Computed values

r2SCAN run on RuIrBe2 [Fm-3m] finished: mean ε2 of the transitions between bands from 800 to 2500 nm = 18.5, mean absorption of a small sphere in water from 700 to 1350 nm = 0.6 μm² per μm³, mean absorption of a small sphere in water from 400 to 700 nm = 31.0 μm² per μm³
r2SCAN run on cubic perovskite BaNbO3 [Pm-3m] finished: mean ε2 of the transitions between bands from 800 to 2500 nm = 0.2, mean absorption of a small sphere in water from 700 to 1350 nm = 52.4 μm² per μm³, mean absorption of a small sphere in water from 400 to 700 nm = 7.8 μm² per μm³
r2SCAN run on KNi2Te2 [I4/mmm, No. 139] finished: mean ε2 of the transitions between bands from 800 to 2500 nm = 9.2, mean absorption of a small sphere in water from 700 to 1350 nm = 8.7 μm² per μm³, mean absorption of a small sphere in water from 400 to 700 nm = 16.9 μm² per μm³
r2SCAN run on MgHg2 [I4/mmm, No. 139] finished: mean ε2 of the transitions between bands from 800 to 2500 nm = 47.5, mean absorption of a small sphere in water from 700 to 1350 nm = 2.6 μm² per μm³, mean absorption of a small sphere in water from 400 to 700 nm = 8.3 μm² per μm³